First-principles data

the gas-phase protolysis MoO(NH2)3Cl + NH3 → MoO(NH2)4 + HCl was studied in CCSD(T)//ωB97X-D3(BJ) (remark: the same calculation in ωB97M-V missed its lab check on transition metals' reaction enthalpies), where its reaction enthalpy at 298 K equals 98.2 kJ/mol.

the gas-phase ligand exchange Zr(CH3)F3 + Al(CH3)3 → Zr(CH3)2F2 + Al(CH3)2F was studied in ωB97M-V//ωB97X-D3(BJ) (remark: not checked against measurements), where its reaction enthalpy at 298 K equals 26.7 kJ/mol, its Gibbs energy of reaction at 100 °C and 1 bar equals 18.4 kJ/mol, its Gibbs energy of reaction at 200 °C and 1 bar equals 16.3 kJ/mol, its Gibbs energy of reaction at 300 °C and 1 bar equals 14.2 kJ/mol and its Gibbs energy of reaction at 400 °C and 1 bar equals 12.2 kJ/mol.

the gas-phase ligand transfer AlHF₂ + AlH₃ → AlH₂F + AlH₂F was studied in CCSD(T)//ωB97X-D3(BJ) (remark: not checked against measurements), where its reaction enthalpy at 298 K equals -2.3 kJ/mol.

the gas-phase protonolysis Ni(acac)2 + HI → Ni(acac)I + Hacac (Hacac: acetylacetone (enol), acac: acetylacetonate) was studied in r2SCAN-D4//ωB97X-D3(BJ) (remark: the same calculation in ωB97M-V missed its lab check on transition metals' reaction enthalpies; a ground state's spin is unsure), where its reaction enthalpy at 298 K equals 5.9 kJ/mol.

Within PBE0-D3(BJ)//ωB97X-D3(BJ), the gas-phase protolysis Nb(NH2)3F2 + NH3 → Nb(NH2)4F + HF (remark: the same calculation in ωB97M-V missed its lab check on transition metals' reaction enthalpies) is found to have a reaction enthalpy at 298 K of 97.6 kJ/mol.

the gas-phase protolysis Ti(CH3)2Cp2 + HCl → Ti(CH3)2CpCl + CpH was studied in PBE0-D3(BJ)//ωB97X-D3(BJ) (remark: the same calculation in ωB97M-V missed its lab check on transition metals' reaction enthalpies), where its reaction enthalpy at 298 K equals -25.9 kJ/mol.

Within r2SCAN-D4//ωB97X-D3(BJ), the reaction SnCl₄(g) + Si₂Cl₆(g) → Sn(SiCl₃)Cl₃(g) + SiCl₄(g) (remark: not checked against measurements) is found to have a reaction enthalpy at 298 K of -41.0 kJ/mol.

the protonolysis reaction GeH₃I(g) + HI(g) → GeH₂I₂(g) + H₂(g) was studied in r2SCAN-D4//ωB97X-D3(BJ), where its reaction enthalpy at 298 K equals -67.0 kJ/mol.

Within ωB97M-V//ωB97X-D3(BJ), the gas-phase oxidative addition Ir(Me-amd)(CO)2 + N2H4 → Ir(Me-amd)(NH2)2(CO)2 (Me-amd: N,N'-dimethylacetamidinate) (remark: this method missed its lab check on transition metals' reaction enthalpies) is found to have a reaction enthalpy at 298 K of -52.5 kJ/mol, a Gibbs energy of reaction at 100 °C and 1 bar of 11.9 kJ/mol, a Gibbs energy of reaction at 200 °C and 1 bar of 28.3 kJ/mol, a Gibbs energy of reaction at 300 °C and 1 bar of 44.1 kJ/mol and a Gibbs energy of reaction at 400 °C and 1 bar of 59.6 kJ/mol.

the gas-phase protolysis Mo(CH2CHCH2)Cp(CO)2 + (CH3)3CNH2 → Mo((CH3)3CNH)Cp(CO)2 + CH3CHCH2 was studied in PW6B95-D3(BJ)//ωB97X-D3(BJ) (remark: the same calculation in ωB97M-V missed its lab check on transition metals' reaction enthalpies), where its reaction enthalpy at 298 K equals 45.5 kJ/mol.

Within CCSD(T)//ωB97X-D3(BJ), the gas-phase ligand exchange PtH2(CH3)Cp + AlH3 → PtH3Cp + AlH2(CH3) (remark: not checked against measurements) is found to have a reaction enthalpy at 298 K of -67.8 kJ/mol.

the bimolecular gas-phase addition step H₂S + MoOCl₄ → Mo(OH)(SH)Cl₄ was studied in CCSD(T)//ωB97X-D3(BJ) (remark: not checked against measurements), where its reaction enthalpy at 298 K equals 85.0 kJ/mol.

Within PBE0-D3(BJ)//ωB97X-D3(BJ), the oxidative addition IrH(PF₃)₃(g) + Si₂H₆(g) → IrH(SiH₃)₂(PF₃)₃(g) (remark: the same calculation in ωB97M-V missed its lab check on transition metals' reaction enthalpies) is found to have a reaction enthalpy at 298 K of -195.9 kJ/mol.

Within r2SCAN-D4//ωB97X-D3(BJ), the gas-phase protolysis InCl3 + H2O2 → In(OOH)Cl2 + HCl is found to have a reaction enthalpy at 298 K of 73.6 kJ/mol.

the gas-phase ligand exchange Rh(acac)(cod) + AlI3 → Rh(cod)I + Al(acac)I2 (acac: acetylacetonate, cod: 1,5-cyclooctadiene) was studied in PW6B95-D3(BJ)//ωB97X-D3(BJ) (remark: not checked against measurements), where its reaction enthalpy at 298 K equals -116.5 kJ/mol.

the gas-phase ligand exchange Ru(acac)2(CO)2 + SiH2I2 → Ru(acac)I(CO)2 + SiH2IOC(CH3)(CHC(CH3)(O)) (acac: acetylacetonate) was studied in PBE0-D3(BJ)//ωB97X-D3(BJ) (remark: not checked against measurements), where its reaction enthalpy at 298 K equals 25.7 kJ/mol.

the vapor-phase protolysis SnCl₂ + CH₃C(O)OH -> Sn(CH₃C(O)O)Cl + HCl was studied in PW6B95-D3(BJ)//ωB97X-D3(BJ), where its reaction enthalpy at 298 K equals -2.6 kJ/mol.

Within r2SCAN-D4//ωB97X-D3(BJ), the gas-phase oxidative addition Ir(hfac)(CO) + N2H4 → Ir(hfac)(NH2)2(CO) (hfac: hexafluoroacetylacetonate) (remark: the same calculation in ωB97M-V missed its lab check on transition metals' reaction enthalpies) is found to have a reaction enthalpy at 298 K of -253.7 kJ/mol.

the gas-phase ligand exchange Rh(EtCp)(chd) + AlCl3 → Rh(chd)Cl + Al(EtCp)Cl2 (chd: 1,3-cyclohexadiene) was studied in r2SCAN-D4//ωB97X-D3(BJ) (remark: not checked against measurements), where its reaction enthalpy at 298 K equals 129.5 kJ/mol.

Within optB88-vdW//PBE0-D3(BJ), the gas-phase reaction CH3CH2N(CH3)CH3 → HN(CH3)2 + C2H4 (remark: not checked against measurements) is found to have a reaction enthalpy at 298 K of 85.5 kJ/mol.

Within PBE0-D3(BJ)//ωB97X-D3(BJ), the gas-phase abstraction Cu(Me-amd) + Cl → Cu(CH3NC(CH3)NCH2) + HCl (Me-amd: N,N'-dimethylacetamidinate) (remark: the same calculation in ωB97M-V missed its lab check on transition metals' reaction enthalpies) is found to have a reaction enthalpy at 298 K of -111.3 kJ/mol.

Within CCSD(T)//ωB97X-D3(BJ), the reaction RuF₅(g) + SiH₂Cl₂(g) → Ru(SiHCl₂)F₄(g) + HF(g) (remark: not checked against measurements; a species has a lower, rearranged form) is found to have a reaction enthalpy at 298 K of -181.9 kJ/mol.

the gas-phase activation of NH₃ by Cu(acac) to give the oxidative addition product CuH(acac)(NH₂) (acac: acetylacetonate) was studied in PBE0-D3(BJ)//ωB97X-D3(BJ) (remark: the same calculation in ωB97M-V missed its lab check on transition metals' reaction enthalpies; a species has a lower, rearranged form; a species is a high-lying triplet, not what would really form), where its reaction enthalpy at 298 K equals 196.5 kJ/mol.

Within PW6B95-D3(BJ)//ωB97X-D3(BJ), the gas-phase abstraction Ga(C2H5)3 + Br → Ga(C2H4)(C2H5)2 + HBr is found to have a reaction enthalpy at 298 K of 0.4 kJ/mol.